Simulation summary

LDA gives orthorhombic IrWO4 in Cmmm, no. 65 (+1% biaxial strain in the (100) plane, other dimensions held) a density of states within about 0.2 eV of the Fermi energy of 0.285 states/eV per atom, a strain energy of 5.197 meV/atom and a mean biaxial stress (tension positive) of 7.458 GPa. PBEsol+DMFT gives hexagonal Al3CuNiPtZr3 in P-6, no. 174 a highest long-lived on-site d-electron moment in the paramagnetic (PM) phase of 0.000 μ_B, a max. instantaneous d moment of 0.999 μ_B and a quasiparticle mass enhancement of 1.016. r²SCAN gives tetragonal AlZn2Zr5 in I4/mmm, no. 139 a density of states within about 0.2 eV of the Fermi energy of 0.823 states/eV per atom, a Voigt–Reuss–Hill shear modulus of 42.91 GPa, a VRH-averaged elastic modulus E of 113.1 GPa, an elastic modulus C11 of 151.9 GPa, an elastic modulus C12 of 70.56 GPa and an elastic modulus C13 of 91.25 GPa. WC predicts that a nanosheet of NbS2 (niobium disulfide) (+2% uniaxial strain in its plane, at right angles to a shortest lattice vector, other dimensions held) has an E_vac − EF of 5.3 eV. LDA gives cubic CaTiO3 in Pm-3m a formation energy of -3.6 eV per atom. As measured, CaTiO3 (Pnma) has a formation enthalpy of -1660.6 kJ/mol (298 K). GGA-PBEsol gives orthorhombic Rh2Ta in Cmmm, no. 65 a formation energy of -0.6 eV per atom. HSE06 predicts that bcc tungsten (-1.5% uniaxial strain along [110]) has a density of states within about 0.2 eV of the Fermi energy of 0.284 states/eV per atom and a mean Fermi velocity ⟨vF⟩ of 10.26 10⁵ m/s. GGA-PBEsol predicts that tetragonal Al5N2P2Bi in I-4m2, no. 119 has an average volume per atom of 17 Å³ per atom.